Computed values

Cu3GeTa2NbO11 [C2/c, no. 15] | r2SCAN+U | bulk modulus K: 222 GPa
Al2MgSe4 [R-3m, no. 166] | HSE06, with r2SCAN's spin-orbit correction | computed photodiode band gap: 2.13 eV
Mg2HfB6 [P6/mmm] | PBEsol | ρ(300 K) for 8 nm × 8 nm wire: 21.0 uOhm cm
Po5Te4I [I4/mmm, no. 139] | r2SCAN+rVV10 | enthalpy of formation: 0.06 eV/atom
Ba2SbO4 (211) surface [I4/mmm, no. 139] | PBEsol | ionization energy: 3.79 eV
BeMgNH [R-3m, no. 166] | rev-vdW-DF2 | elastic shear modulus: 51.8 GPa | Young's modulus of elasticity: 119 GPa
carbon [Immm, no. 71] | perturbation theory (r2SCAN) | optical dielectric constant (AMSET input): 5.3
4H-zinc sulphide | r2SCAN | elastic shear modulus: 36 GPa | Young's modulus of elasticity: 93 GPa [observed: ZnS (cubic, F-43m): shear modulus 33 GPa (polycrystal, 293 K); ZnS (phase not stated): Young's modulus 74.5 GPa]
scheelite-type potassium perrhenate | r2SCAN+rVV10 | net magnetization: 0.00 μB/atom
Be2ZnMgS4 [I-4, no. 82] | r2SCAN+rVV10 | elastic shear modulus: 42 GPa | Young's modulus of elasticity: 107 GPa
BeZnTe2 [P-4m2, no. 115], temperature: 300 | r2SCAN | c-axis κ_lat at 300 K from first-principles Boltzmann transport (r²SCAN): 17.71 W m-1 K-1
AlTa4Te4 [Pbam] | rev-vdW-DF2 | enthalpy of formation: -0.31 eV/atom
Ta2Sc5B13 [Cmcm, no. 63] | r2SCAN | elastic shear modulus: 218 GPa | Young's modulus of elasticity: 494 GPa
La2BaSe2F4 (001) surface [I4/mmm, no. 139] | r2SCAN | ionization energy: 5.50 eV
lithium chromium oxide [Fd-3m, no. 227] | r2SCAN+U | elastic shear modulus: 92 GPa | Young's modulus of elasticity: 229 GPa
stannite Cu2CdSiTe4 [I-42m] | r2SCAN+rVV10 | κph,a (300 K, r2SCAN BTE): 5.43 W m-1 K-1 | b-axis κl at T = 300 K obtained by solving the BTE with the r²SCAN functional: 5.43 W m-1 K-1 | c-axis κ_lat at 300 K from first-principles Boltzmann transport (r²SCAN): 4.25 W m-1 K-1 | Λ50 at 300 K (phonon BTE, r2SCAN): 116.9 nm | κL (avg., isotopically pure, 300 K, r2SCAN-BTE): 5.11 W m-1 K-1 | τ_4ph⁻¹/τ_tot⁻¹ for heat-carrying modes (r2SCAN-BTE, T = 300 K): 17.5 %